Computed values

* AlLaMgPt (Cmc2_1, no. 36): DFT (r2SCAN) DOS at E_F with SOC 0.41 per eV per atom, atomization energy per atom with SOC 4.44 eV/atom
* AgHfPdZn (F-43m, no. 216): DFT (r2SCAN) DOS at E_F with SOC 0.55 per eV per atom
* spinel Cr2HgSe4: DFT (r2SCAN) DOS at E_F with SOC 0.00 per eV per atom
* CoNiPt2 (Pmmm, no. 47): DFT (r2SCAN) DOS at E_F with SOC 0.96 per eV per atom, atomization energy per atom with SOC 5.00 eV/atom
* Ba5Ga5Sn (P-6m2): DFT (r2SCAN) DOS at E_F with SOC 0.45 per eV per atom
* Ir2Ni5W2 (P-1, no. 2): DFT (r2SCAN) DOS at E_F with SOC 0.81 per eV per atom, atomization energy per atom with SOC 5.72 eV/atom
* AgIr2Zn9 (P4/mmm, no. 123): DFT (r2SCAN) DOS at E_F with SOC 0.27 per eV per atom
* AgAu6Bi (P4/mmm): DFT (r2SCAN) DOS at E_F with SOC 0.37 per eV per atom
* AgHf3N (Cmcm, no. 63): DFT (r2SCAN) DOS at E_F with SOC 0.60 per eV per atom
* AuGaLa (Pnma, no. 62): DFT (r2SCAN) DOS at E_F with SOC 0.78 per eV per atom
* AgPd2Sb (Fm-3m, no. 225): DFT (r2SCAN) DOS at E_F with SOC 0.49 per eV per atom
* BaNSbSr2 (P4/mmm, no. 123): r2SCAN+rVV10 DOS at E_F with SOC 0.02 per eV per atom
* Au2Ca8Pd (Cm, no. 8): DFT (r2SCAN) DOS at E_F with SOC 0.67 per eV per atom
* CrAu6Zn2 (P-1): DFT (r2SCAN) DOS at E_F with SOC 0.30 per eV per atom
* RuSnY2 (P4/mmm, no. 123): DFT (r2SCAN) DOS at E_F with SOC 0.37 per eV per atom
* Ir4MnRu (Pmmm, no. 47): DFT (r2SCAN) DOS at E_F with SOC 0.86 per eV per atom, atomization energy per atom with SOC 5.96 eV/atom
* Hf3V4Fe2 (P-1): DFT (r2SCAN) DOS at E_F with SOC 0.69 per eV per atom, atomization energy per atom with SOC 5.22 eV/atom
* CaNi2Sn (Pmma, no. 51): DFT (r2SCAN) DOS at E_F with SOC 0.78 per eV per atom
* Cu3Au7 (C2/m): DFT (r2SCAN) DOS at E_F with SOC 0.28 per eV per atom
* AgAuPt (P3m1, no. 156): DFT (r2SCAN) DOS at E_F with SOC 0.38 per eV per atom
* B6Ir12Y (R-3m, no. 166): DFT (r2SCAN) DOS at E_F with SOC 0.66 per eV per atom, atomization energy per atom with SOC 6.48 eV/atom
* GeSb6Ti10 (P-31m, no. 162): DFT (r2SCAN) DOS at E_F with SOC 0.68 per eV per atom
* Ba2InPt4Sn (P-3m1, no. 164): DFT (r2SCAN) DOS at E_F with SOC 0.43 per eV per atom
* Ni3Ir2 (R-3m): DFT (r2SCAN) DOS at E_F with SOC 1.09 per eV per atom, atomization energy per atom with SOC 5.26 eV/atom
* Hf2Ir3Mg (P4/mmm, no. 123): DFT (r2SCAN) DOS at E_F with SOC 0.37 per eV per atom, atomization energy per atom with SOC 6.37 eV/atom
* Am3CeO8 (R-3m, no. 166): DFT (r2SCAN) DOS at E_F with SOC 0.63 per eV per atom
* K8PaO6 (R-3): r2SCAN+rVV10 DOS at E_F with SOC 0.11 per eV per atom
* Mg6PtZn5 (P2/m, no. 10): DFT (r2SCAN) DOS at E_F with SOC 0.27 per eV per atom, atomization energy per atom with SOC 2.13 eV/atom
* Ge2PTe3Y6 (C2/m, no. 12): r2SCAN+rVV10 DOS at E_F with SOC 0.20 per eV per atom
* Be5Ir6Si (Immm, no. 71): DFT (r2SCAN) DOS at E_F with SOC 0.45 per eV per atom, atomization energy per atom with SOC 5.82 eV/atom
* Ba8Ga2Pt (C2/m, no. 12): DFT (r2SCAN) DOS at E_F with SOC 0.59 per eV per atom
* Hf2P2Pt (P6_3/mmc, no. 194): DFT (r2SCAN) DOS at E_F with SOC 0.20 per eV per atom, atomization energy per atom with SOC 5.97 eV/atom